Simulation summary

| Crystal | Symmetry | Theory | Result | experimental value |
|---|---|---|---|---|
| tetragonal WBO4 | I41/amd, No. 141 | r2SCAN+U | theoretical density 8.05 g/cm³; E_hull (compound itself excluded from the hull) 27 meV atom⁻¹ | - |
| tetragonal beryllium hafnium oxide (Be3Hf2O7) | P-421m, No. 113 | DFT (r2SCAN) | theoretical density 7.58 g/cm³; E_hull (compound itself excluded from the hull) 128 meV atom⁻¹; cohesive energy per atom 6.93 eV/atom | - |
| tetragonal Fe3Ni intermetallic | P4/mmm, No. 123 | DFT (r2SCAN) | theoretical density 8.10 g/cm³; E_hull (compound itself excluded from the hull) 27 meV atom⁻¹; cohesive energy per atom 4.70 eV/atom; density of states at the Fermi level 0.78 per eV per atom | - |
| orthorhombic zinc gallium hafnium nitride (ZnGa2HfN4) | Pmn21, No. 31 | DFT (r2SCAN) | theoretical density 7.37 g/cm³; E_hull (compound itself excluded from the hull) 68 meV atom⁻¹; cohesive energy per atom 4.93 eV/atom | - |
| hexagonal dicesium tetramolybdate | P63, No. 173 | r2SCAN+U | theoretical density 3.81 g/cm³; E_hull (compound itself excluded from the hull) 25 meV atom⁻¹ | - |
| tetragonal silver mercury gallium sulfide (AgHg2GaS4) | I-42m, No. 121 | r2SCAN+rVV10 | theoretical density 6.29 g/cm³; E_hull (compound itself excluded from the hull) 24 meV atom⁻¹; cohesive energy per atom 2.91 eV/atom | - |
| triclinic potassium germanide (K3Ge) | P1, No. 1 | DFT (r2SCAN) | theoretical density 1.35 g/cm³; E_hull (compound itself excluded from the hull) 44 meV atom⁻¹; cohesive energy per atom 1.71 eV/atom; density of states at the Fermi level 0.44 per eV per atom | - |
| tetragonal KPt2Zn2 intermetallic | I4/mmm, No. 139 | DFT (r2SCAN) | theoretical density 9.40 g/cm³; E_hull (compound itself excluded from the hull) 160 meV atom⁻¹; cohesive energy per atom 3.38 eV/atom; density of states at the Fermi level 0.27 per eV per atom | - |
| rhombohedral ZrBiYPbO6 | R3, No. 146 | r2SCAN+rVV10 | theoretical density 7.68 g/cm³; E_hull (compound itself excluded from the hull) 65 meV atom⁻¹; cohesive energy per atom 5.95 eV/atom | - |
| triclinic Sr3BaSb4Se8F4 | P1, No. 1 | r2SCAN+rVV10 | theoretical density 5.15 g/cm³; E_hull (compound itself excluded from the hull) 13 meV atom⁻¹; cohesive energy per atom 4.14 eV/atom | - |
| tetragonal Ti3Cs4SiB4O16 | I-42m, No. 121 | DFT (r2SCAN) | theoretical density 3.94 g/cm³; E_hull (compound itself excluded from the hull) 72 meV atom⁻¹; cohesive energy per atom 6.02 eV/atom | - |
| Cu2Mg2CdTe4 | P-3m1 | r2SCAN+rVV10 | theoretical density 6.16 g/cm³; E_hull (compound itself excluded from the hull) 98 meV atom⁻¹; cohesive energy per atom 3.08 eV/atom | - |
| cubic Li15MgCu8Sn8 intermetallic | F-43m, No. 216 | DFT (r2SCAN) | theoretical density 5.33 g/cm³; E_hull (compound itself excluded from the hull) -3 meV atom⁻¹; cohesive energy per atom 2.91 eV/atom; density of states at the Fermi level 0.23 per eV per atom | - |
| MgP4Te | P21 | r2SCAN+rVV10 | theoretical density 3.05 g/cm³; E_hull (compound itself excluded from the hull) 30 meV atom⁻¹; cohesive energy per atom 3.40 eV/atom | - |
| Ta3As2 | I4/mmm | r2SCAN+rVV10 | theoretical density 13.07 g/cm³; E_hull (compound itself excluded from the hull) 83 meV atom⁻¹; cohesive energy per atom 6.71 eV/atom; density of states at the Fermi level 0.43 per eV per atom | - |
| cubic indium sulfide (In3S4) | Fd-3m, No. 227 | DFT (r2SCAN) | theoretical density 4.65 g/cm³; E_hull (compound itself excluded from the hull) 73 meV atom⁻¹; cohesive energy per atom 3.38 eV/atom; density of states at the Fermi level 0.32 per eV per atom | - |
| orthorhombic In2Rb2TeS3 | Fmm2, No. 42 | r2SCAN+rVV10 | theoretical density 4.40 g/cm³; E_hull (compound itself excluded from the hull) 50 meV atom⁻¹; cohesive energy per atom 3.39 eV/atom | - |
| trigonal scandium zirconium carbide (ScZr2C3) | P-3m1, No. 164 | DFT (r2SCAN) | theoretical density 5.61 g/cm³; E_hull (compound itself excluded from the hull) 84 meV atom⁻¹; cohesive energy per atom 7.16 eV/atom; density of states at the Fermi level 0.34 per eV per atom | - |
| hexagonal nickel monogermanide | P-62m, No. 189 | DFT (r2SCAN) | theoretical density 7.83 g/cm³; E_hull (compound itself excluded from the hull) 95 meV atom⁻¹; cohesive energy per atom 4.43 eV/atom; density of states at the Fermi level 0.59 per eV per atom | - |
| Ge4S5 | C2/m | r2SCAN+rVV10 | theoretical density 4.24 g/cm³; E_hull (compound itself excluded from the hull) 126 meV atom⁻¹; cohesive energy per atom 3.72 eV/atom; density of states at the Fermi level 0.33 per eV per atom | - |
| monoclinic titanium tantalum niobium nitride (TiTa2Nb2N6) | C2/m, No. 12 | DFT (PBEsol) | theoretical density 9.56 g/cm³; density of states at the Fermi level 0.20 per eV per atom | - |
| tetragonal lithium copper vanadium sulfide (Li2CuVS4) | P-42m, No. 111 | DFT (r2SCAN) | theoretical density 2.26 g/cm³; E_hull (compound itself excluded from the hull) -4 meV atom⁻¹; cohesive energy per atom 4.03 eV/atom | - |
| monoclinic calcium lutetium tantalum nitride (CaLuTaN3) | C2/m, No. 12 | hybrid DFT (HSE06) | theoretical density 9.81 g/cm³; E_hull (compound itself excluded from the hull) 67 meV atom⁻¹ | - |
| rhombohedral Th4Al6La3NaSi6O10 | R3m, No. 160 | DFT (r2SCAN) | theoretical density 5.65 g/cm³; E_hull (compound itself excluded from the hull) 71 meV atom⁻¹; cohesive energy per atom 6.04 eV/atom; density of states at the Fermi level 0.08 per eV per atom | - |
| alpha-zirconium | P63/mmc, No. 194 | DFT (r2SCAN) | theoretical density 6.45 g/cm³; E_hull (compound itself excluded from the hull) 12 meV atom⁻¹; cohesive energy per atom 5.68 eV/atom; density of states at the Fermi level 0.76 per eV per atom | density 6.5 g/cm³ (α), cohesive energy 6.31 eV per atom (sublimation energy) |
| rhombohedral lithium vanadium disulfide | R3m, No. 160 | DFT (r2SCAN) | theoretical density 3.38 g/cm³; E_hull (compound itself excluded from the hull) 45 meV atom⁻¹; cohesive energy per atom 4.36 eV/atom | - |
| orthorhombic CoNi2 intermetallic | Pnma, No. 62 | DFT (r2SCAN) | theoretical density 9.24 g/cm³; E_hull (compound itself excluded from the hull) 10 meV atom⁻¹; cohesive energy per atom 4.66 eV/atom; density of states at the Fermi level 0.65 per eV per atom | - |
| chalcopyrite silver indium disulfide | - | r2SCAN+rVV10 | theoretical density 4.91 g/cm³; E_hull (compound itself excluded from the hull) -10 meV atom⁻¹; cohesive energy per atom 3.55 eV/atom | density 5 g/cm³ (chalcopyrite, low-temperature form) |
| hexagonal barium strontium vanadium oxide (BaSrV2O6) | P63/mmc, No. 194 | DFT (r2SCAN) | theoretical density 5.63 g/cm³; E_hull (compound itself excluded from the hull) 75 meV atom⁻¹; cohesive energy per atom 5.98 eV/atom; density of states at the Fermi level 0.24 per eV per atom | - |
| η-AuSn4 | Ccce | DFT (r2SCAN) | theoretical density 8.76 g/cm³; E_hull (compound itself excluded from the hull) 85 meV atom⁻¹; cohesive energy per atom 3.27 eV/atom; density of states at the Fermi level 0.43 per eV per atom | AuSn4 (Aea2): density 8.931 g/cm³ (297.8 K, specific gravity of alloy at this composition) |
| RuAs4 | C2/c | r2SCAN+rVV10 | theoretical density 6.89 g/cm³; cohesive energy per atom 4.02 eV/atom | - |
| orthorhombic Cs3AlBi2 intermetallic | Immm, No. 71 | r2SCAN+rVV10 | theoretical density 4.58 g/cm³; E_hull (compound itself excluded from the hull) 33 meV atom⁻¹; cohesive energy per atom 2.34 eV/atom | - |